* ErCu2In (Fm-3m), Ge substituting for In, 1 in 8: DFT-PBEsol ΔE_sub -0.02 eV
* Ca3Au4Sn (R-3m), Pt substituting for Au (14-fold site), 1 in 16: r²SCAN+SOC (remark: doubtful: it includes the strain energy of another functional's geometry) ΔE_sub -0.03 eV
* orthorhombic LuLaO3, Y atom occupying a Lu lattice site (YLu), sublattice concentration 1/8: SevenNet-l3i5 (machine-learned potential) ΔE_sub 0.56 eV
* A15 AuV3, Zn atom occupying an Au lattice site (Zn_Au), sublattice concentration 1/8: r²SCAN+D3(BJ) ΔE_sub -0.05 eV
* intermetallic Y5Ir3 (P63/mcm), Ta atom occupying an Y lattice site (TaY) (14-fold site), sublattice concentration 1/20: DFT-PBEsol ΔE_sub 0.84 eV
* iron silicide Fe5Si3 (P63/mcm), Ru atom occupying a Fe lattice site (RuFe) (8-fold site), sublattice concentration 1/20: MACE-MPA-0 (machine-learned potential) ΔE_sub 0.44 eV
* NbRbCs2OF5 (I4mm), Ta atom occupying a Nb lattice site (TaNb), sublattice concentration 1/4: MS-PBEl (remark: doubtful: it includes the strain energy of another functional's geometry) ΔE_sub 0.32 eV
* NbTa2CN2 (P3m1), Zr atom occupying a Nb lattice site (ZrNb), sublattice concentration 1/4: MACE-MPA-0 (machine-learned potential) ΔE_sub -0.53 eV